{"compound": "wurtzite AlN", "space_group": "P63mc", "system": "B on Al's site next to C on N's site, charge +2, spin 1/2, about Cs symmetry", "method": "DD-PBE0 on HSE06 geometries", "summed spin population Σρ(Al) [electrons]": 0.14, "summed spin population Σρ(B) [electrons]": 0.00, "summed spin population Σρ(C) [electrons]": 0.63, "summed spin population Σρ(N) [electrons]": 0.23}
{"compound": "corundum (Al2O3)", "system": "complex formed by an yttrium dopant on an aluminum site and a zirconium dopant on an aluminum site (Y_{Al}–Zr_{Al}), charge state 0, total spin 1/2, approximate point group C3", "method": "r²SCAN on HSE06 geometries", "summed spin population Σρ(Al) [electrons]": 0.02, "summed spin population Σρ(O) [electrons]": 0.28, "summed spin population Σρ(Y) [electrons]": 0.12, "summed spin population Σρ(Zr) [electrons]": 0.58}